HF2⁻-induced Si–Si bond breaking in SiH(OSiH3)(SiH3)–SiH3 in water (cluster model for native silicon oxide), 3 added explicit waters, c(etchant) = 1 mol/L, along the associative path
functional: ωB97M-V/C-PCM//B3LYP-D4
remark: this method missed its lab check; the change with temperature is unreliable
log10 of the Eyring rate per bond in s⁻¹ (80 °C, 1 mol/L of etchant): 1.1

amorphous oxide of Ga and Zn in the atomic ratio 1:2, O atom (neighbours Ga at 1.85 Å (which has 3 O), Ga at 1.90 Å (4 O), Ga at 1.90 Å (4 O); 1.91 Å from the defect) at an O vacancy holding one H (charge +1; as H on metal; the missing O was bonded to 3 Ga; nearest metals Ga at 1.8 Å, Ga at 1.9 Å, Ga at 2.5 Å, Zn at 3.4 Å and Zn at 3.6 Å)
functional: LAK on r2SCAN geometries
remark: such values missed their lab check; a learned potential made the glass; includes a lasting rearrangement of the glass
quadrupole coupling C_Q of ¹⁷O: 5.20 MHz
field-gradient asymmetry η: 0.38

α-Al2O3 (R-3c), interstitial Al, net spin 0 μB at charge +1 and 1 μB at charge 0, in a metastable form at charge +1
functional: HISS
remark: a lower electronic state was found; such values missed their lab check
vertical photoionization energy (electron release from charge 0): 4.35 eV
vertical emission energy if radiative (hole capture at charge 0): 5.09 eV

Si–O bond-breaking reaction of the HF2⁻ anion with the silylated oxide or low-κ film model cluster Si(OH)3-OSi(CH3)3 in water, 3 added explicit waters, c(etchant) = 1 mol/L, along the associative path
functional: ωB97M-V/SMD//B3LYP-D4
remark: this method missed its lab check
electronic energy of the reactant complex relative to the separated reactants: -62.2 kJ/mol
electronic energy of the first transition state relative to the separated reactants (Si-F forms and H transfer): 19.4 kJ/mol
electronic energy of the intermediate relative to the separated reactants (adduct): -38.7 kJ/mol
electronic energy of the second transition state relative to the separated reactants (Si-O breaks): -37.7 kJ/mol
electronic energy of the product complex relative to the separated reactants: -63.4 kJ/mol

Ge(100)-(2×1), with one OH and one H on each dimer, and every OH on the same side of the row, C atom (in C2H6Al; bonded to 3 H and Al; one of 2 alike) of the adsorbed product of the step O-H* + AlMe3 → O-AlMe2* + CH4, coverage 0.78 per nm²
functional: r2SCAN ΔSCF on r2SCAN+rVV10 geometries
remark: not checked against measurements; the product may have lower forms
core-level C 1s binding-energy shift (relative to C bonded to 3 H and Al in gaseous AlMe3): -1.72 eV
initial-state part of the C 1s shift (relative to C bonded to 3 H and Al in gaseous AlMe3): -0.55 eV
final-state (screening) part of the C 1s shift (relative to C bonded to 3 H and Al in gaseous AlMe3): -1.17 eV

adsorbate-free MgO(100), ordered monolayer of the thiol C18H38S (R-SH → RS* + H*, R = octadecyl, H* on a surface anion)
functional: BEEF-vdW on rev-vdW-DF2 geometries
remark: not checked against measurements; a small difference, which magnifies errors; at one density or more, protons moved, so the layer isn't quite the equation's product
reaction energy per added molecule (on going from 3.25 to 3.79 per nm², negative if favourable): -1.4 eV
reaction energy per added molecule (on going from 3.79 to 4.55 per nm², negative if favourable): -1.0 eV

adsorbed N atom on Rh(100)
functional: rev-vdW-DF2
shortest bond from adsorbate N to surface Rh: 2.02 Å

amorphous oxide of In and Zn in the atomic ratio 1:1, O atom (neighbours In at 2.05 Å (which has 5 O), Zn at 2.16 Å (5 O), In at 2.18 Å (6 O), In at 2.22 Å (6 O)), quenched, defect-free, sample ID 6, 1 eV broadening applied, energy calibrant: measured ZnO peak
functional: r2SCAN with a full core hole
remark: not checked against measurements; a learned potential made the glass
peak cross-section of the O K-edge absorption (1st of 4 peaks): 0.96 Mb
peak cross-section of the O K-edge absorption (2nd of 4 peaks): 0.81 Mb
peak cross-section of the O K-edge absorption (3rd of 4 peaks): 0.58 Mb
peak cross-section of the O K-edge absorption (4th of 4 peaks): 0.39 Mb

alpha-quartz SiO2 (P3221, trigonal), Tc atom occupying a Si lattice site, charge +1, spin 1, about C2 symmetry, nucleus: O with 1 Si at 1.67 Å and 1 Tc at 1.80 Å, 1.8 Å from the atom with the most spin, mean of 2 alike
functional: r2SCAN on HSE06 geometries
remark: in a test radical the isotropic part was over 25% off the all-electron value
isotropic ¹⁷O hyperfine coupling a: -12.6 MHz
axial ¹⁷O hyperfine coupling b (A∥ = a + 2b): 6.99 MHz

Si diffusion along the coincidence-site-lattice interface between Mo(110) and β-Si3N4(0001), 15:2 coincidence cell, rotation angle 19.5°, Si3N4 strained by 3.6% and 1.5%
functional: r²SCAN
remark: this method missed its lab check; an idealized interface
segregation energy from its most stable site in bulk Mo (negative if bound): -0.67 eV

p-OSG (SiCOH) with 2 CH3 per 3 Si (cell composition Si27C18O45H54), reaction Si-O + CH3OH → Si-OCH3 + H-O of one molecule with one Si-O bond, scission of a representative 1.62 Å bond, with 3 O and 1 C around the attacked silicon and 2 Si subtending 150° at the leaving oxygen
functional: transition-state theory on r2SCAN+rVV10
remark: not checked against measurements; the glass is a bond-switching model; may be several orders of magnitude too high; no tunnelling or back reaction
log10 of the rate constant in s⁻¹ (once the molecule is beside the bond, 25 °C): -14.8
log10 of the rate per bond in s⁻¹ (in equilibrium with the gas at 1 bar, 25 °C): -16.0

amorphous In-Ga-Zn-O (In:Ga:Zn = 2:1:3), O atom (bonded to 1 In and 3 Zn; 2.56 Å from the defect) at an O vacancy (charge 0; the missing O was bonded to 3 In and 1 Zn; nearest metals In at 2.2 Å, In at 2.3 Å, Zn at 2.4 Å, Zn at 3.2 Å and Zn at 3.2 Å)
functional: LAK on r2SCAN geometries
remark: such values missed their lab check; a learned potential made the glass; it may ionize in a larger cell; includes a lasting rearrangement of the glass
quadrupole coupling C_Q of ¹⁷O: 2.87 MHz